First-principles data

formula  case  method  remark  H···O distance to the nearest acceptor that the O–H bond points toward [angstrom]  D···A distance (O–H···O, nearest acceptor faced by the bond) [angstrom]  O-H···O angle to the nearest acceptor that the O-H bond points toward [°]
hexagonal lanthanum oxide  native O interstitial paired with a H interstitial defect, charge -1, at a 6-fold site of O, C2h symmetry, atom: the defect's H, with 2 O and 6 La as neighbours  r2SCAN  the structure may be metastable in r2SCAN  1.16  2.33  180